## N on Si's site with added H near the interface of SiO2 on Si0.75Ge0.25(001) strained to Si, 3.8 Å into the Si0.75Ge0.25 from interface 1
HSE06 hybrid DFT results
remark: one site in one model; the passivant doesn't stay bonded at the defect; not checked against measurements
binding energy of H relative to a free H atom (positive if bound), charge state 0 before and after binding: 2.98 eV
energy cost of removing the bound H as a free atom with the Fermi energy at the valence band edge Ev of Si0.75Ge0.25: 2.98 eV
binding energy with respect to free atomic hydrogen for a mid-gap Fermi level in Si0.75Ge0.25 (positive means favourable): 2.96 eV
H binding energy relative to the gas-phase atom (positive when bound, electron chemical potential at the Si0.75Ge0.25 CBM): 2.50 eV

## C on O's site with added H near the interface of amorphous HfO2 on amorphous InGaZnO4, 6.1 Å into the amorphous InGaZnO4 from interface 1
r2SCAN meta-GGA results
remark: one site in one model; includes a wider rearrangement of the stack; an unsure charge correction; the passivant doesn't stay bonded at the defect; its depth differs with its charge; not checked against measurements
Eb(H) at EF = EV of a-InGaZnO4 (vs. free H atom, Eb > 0 means bound): 4.61 eV
binding energy Eb referenced to an isolated H atom, positive for a bound state, for the Fermi level at the middle of the amorphous InGaZnO4 band gap: 3.86 eV
H binding energy with EF at the conduction band edge of a-InGaZnO4 (free-atom reference, positive = bound): 3.10 eV